First-principles data

Mg$_3$MnO$_4$ (magnesium manganese oxide) (#139); r²SCAN+U; mass density: 4.06 g/cm^3; formation energy with respect to competing phases: 24 meV atom⁻¹
Al$_3$CrO$_6$ (aluminum chromium oxide) (#146); r²SCAN; mass density: 4.32 g/cm^3; formation energy with respect to competing phases: 21 meV atom⁻¹; crystal binding energy relative to isolated atoms: 6.20 eV per atom
beta-GeS2 (P21/c); r²SCAN+rVV10; mass density: 2.93 g/cm^3; formation energy with respect to competing phases: 8 meV atom⁻¹; crystal binding energy relative to isolated atoms: 3.80 eV per atom; vs lab value: density = 2.89 g/cm³ (high-temperature form, single crystal, measured density); GeS2 (phase not stated): cohesive energy = 3.63 eV per atom (heats of formation)
Sr$_4$MnTi$_3$O$_{12}$ (strontium manganese titanium oxide) (#229); r²SCAN+U; mass density: 5.26 g/cm^3; formation energy with respect to competing phases: 3 meV atom⁻¹
Co$_8$Pt$_3$ intermetallic (#12); r²SCAN+rVV10; mass density: 13.21 g/cm^3; formation energy with respect to competing phases: 55 meV atom⁻¹; crystal binding energy relative to isolated atoms: 5.36 eV per atom; electronic density of states at the Fermi level N(E$_F$): 0.80 per eV per atom
Sc$_4$Sb$_3$S (#65); r²SCAN; mass density: 5.09 g/cm^3; formation energy with respect to competing phases: 62 meV atom⁻¹; crystal binding energy relative to isolated atoms: 4.64 eV per atom; electronic density of states at the Fermi level N(E$_F$): 0.30 per eV per atom
Ba$_3$Sn$_2$ intermetallic (#96); r²SCAN; mass density: 5.36 g/cm^3; formation energy with respect to competing phases: -3 meV atom⁻¹; crystal binding energy relative to isolated atoms: 3.33 eV per atom
Sr$_2$PtZn$_3$ intermetallic (#69); r²SCAN; mass density: 6.50 g/cm^3; formation energy with respect to competing phases: 22 meV atom⁻¹; crystal binding energy relative to isolated atoms: 2.77 eV per atom; electronic density of states at the Fermi level N(E$_F$): 0.45 per eV per atom
SrCu4Si (Cmmm); r²SCAN; mass density: 6.53 g/cm^3; formation energy with respect to competing phases: 47 meV atom⁻¹; crystal binding energy relative to isolated atoms: 3.84 eV per atom; electronic density of states at the Fermi level N(E$_F$): 0.42 per eV per atom
Li$_2$Ba$_2$In intermetallic (#127); r²SCAN; mass density: 3.94 g/cm^3; formation energy with respect to competing phases: 113 meV atom⁻¹; crystal binding energy relative to isolated atoms: 2.09 eV per atom; electronic density of states at the Fermi level N(E$_F$): 0.88 per eV per atom
Ir$_2$ZrSi (iridium zirconium silicide) (#63); r²SCAN; mass density: 13.49 g/cm^3; formation energy with respect to competing phases: 35 meV atom⁻¹; crystal binding energy relative to isolated atoms: 7.14 eV per atom; electronic density of states at the Fermi level N(E$_F$): 0.56 per eV per atom
Fe8Co2Ga (R3m); r²SCAN; mass density: 8.15 g/cm^3; formation energy with respect to competing phases: 18 meV atom⁻¹; crystal binding energy relative to isolated atoms: 4.63 eV per atom; electronic density of states at the Fermi level N(E$_F$): 0.39 per eV per atom
Ta$_3$WB$_4$ (tantalum tungsten boride) (#38); r²SCAN; mass density: 14.55 g/cm^3; formation energy with respect to competing phases: 1 meV atom⁻¹; crystal binding energy relative to isolated atoms: 7.84 eV per atom; electronic density of states at the Fermi level N(E$_F$): 0.27 per eV per atom
ordered In$_{0.75}$Al$_{0.25}$Bi (#215); r²SCAN+rVV10; mass density: 7.56 g/cm^3; formation energy with respect to competing phases: 90 meV atom⁻¹; crystal binding energy relative to isolated atoms: 2.66 eV per atom; electronic density of states at the Fermi level N(E$_F$): 0.27 per eV per atom
PrCo12B6 (R-3m); r²SCAN; mass density: 8.03 g/cm^3; formation energy with respect to competing phases: -5 meV atom⁻¹; electronic density of states at the Fermi level N(E$_F$): 0.54 per eV per atom
KPrTe2 (R-3m); r²SCAN; mass density: 4.72 g/cm^3; formation energy with respect to competing phases: -139 meV atom⁻¹
MoZn$_7$ intermetallic (#225); r²SCAN; mass density: 8.04 g/cm^3; formation energy with respect to competing phases: 23 meV atom⁻¹; crystal binding energy relative to isolated atoms: 2.01 eV per atom; electronic density of states at the Fermi level N(E$_F$): 0.27 per eV per atom
Cd(VO)$_2$(PO$_4$)$_2$ (#43); r²SCAN+U; mass density: 4.41 g/cm^3; formation energy with respect to competing phases: -12 meV atom⁻¹
Fe$_6$Sn$_{23}$ intermetallic (#225); r²SCAN; mass density: 7.62 g/cm^3; formation energy with respect to competing phases: 239 meV atom⁻¹; crystal binding energy relative to isolated atoms: 3.31 eV per atom; electronic density of states at the Fermi level N(E$_F$): 0.55 per eV per atom
Ca$_5$Ge$_2$Sb (#140); r²SCAN; mass density: 3.45 g/cm^3
Cu$_2$BeSiS$_4$ (#121); r²SCAN; mass density: 3.66 g/cm^3; formation energy with respect to competing phases: 35 meV atom⁻¹; crystal binding energy relative to isolated atoms: 4.21 eV per atom
Al$_3$SnO$_6$ (aluminum tin oxide) (#148); r²SCAN; mass density: 4.64 g/cm^3; formation energy with respect to competing phases: 437 meV atom⁻¹; crystal binding energy relative to isolated atoms: 5.57 eV per atom
LuAl$_3$C$_3$ (lutetium aluminum carbide) (#194); r²SCAN; mass density: 5.73 g/cm^3; formation energy with respect to competing phases: -85 meV atom⁻¹; crystal binding energy relative to isolated atoms: 5.89 eV per atom
Cd5Te4S (P3m1); r²SCAN+rVV10; mass density: 5.63 g/cm^3; formation energy with respect to competing phases: 33 meV atom⁻¹; crystal binding energy relative to isolated atoms: 2.51 eV per atom
layered perovskite Ca$_3$Ti$_2$O$_7$; r²SCAN+rVV10; mass density: 3.85 g/cm^3; formation energy with respect to competing phases: 12 meV atom⁻¹; crystal binding energy relative to isolated atoms: 6.49 eV per atom; vs lab value: density = 3.75 g/cm³ (annealed at 1200 C)
L10 TiGa (#123); r²SCAN; mass density: 6.33 g/cm^3; formation energy with respect to competing phases: -18 meV atom⁻¹; crystal binding energy relative to isolated atoms: 4.29 eV per atom; electronic density of states at the Fermi level N(E$_F$): 0.61 per eV per atom
ordered Cd$_{0.5}$Zn$_{0.5}$Sb (#19); r²SCAN; mass density: 6.50 g/cm^3; formation energy with respect to competing phases: 22 meV atom⁻¹; crystal binding energy relative to isolated atoms: 1.98 eV per atom
La$_5$CoIn$_2$ intermetallic (#55); r²SCAN; mass density: 6.45 g/cm^3; formation energy with respect to competing phases: 45 meV atom⁻¹; crystal binding energy relative to isolated atoms: 4.01 eV per atom; electronic density of states at the Fermi level N(E$_F$): 0.88 per eV per atom
Sr2Cu2ZrS5 (C2/m); r²SCAN+rVV10; mass density: 4.52 g/cm^3; formation energy with respect to competing phases: -42 meV atom⁻¹; crystal binding energy relative to isolated atoms: 5.00 eV per atom
Bi3ScO6 (Ia-3); r²SCAN; mass density: 8.09 g/cm^3; formation energy with respect to competing phases: 123 meV atom⁻¹; crystal binding energy relative to isolated atoms: 4.60 eV per atom
Pr6OsO12 (R-3); r²SCAN; mass density: 6.89 g/cm^3; formation energy with respect to competing phases: 7 meV atom⁻¹
Sc$_2$Cu$_5$Ga$_3$ intermetallic (#36); r²SCAN; mass density: 7.03 g/cm^3; formation energy with respect to competing phases: 46 meV atom⁻¹; crystal binding energy relative to isolated atoms: 3.94 eV per atom; electronic density of states at the Fermi level N(E$_F$): 0.26 per eV per atom